Simulation summary

Compound & Case & Theory & Remark & Activation barrier from the adsorbed reactant [eV] \\
\hline
surface reaction Al(N(CH3)3)_ad → Al_ad + N(CH3)3_ad on the (0001) facet of Ru & - & optB88-vdW//rev-vdW-DF2 & the same calculation in rev-vdW-DF2 missed its lab check & 1.09 \\
Mo(CO)6(a) → Mo(CO)5(a) + CO(a) on oxygen-precovered molybdenum (110) at 11.4 O nm⁻² & in-plane cell area 1.75 nm² & RPBE//rev-vdW-DF2 & the layer rearranges into a higher form than its reference, and a lower one may exist; the layer has a lower arrangement that the search missed; the reactant is unbound in this method, so this means little & 0.55 \\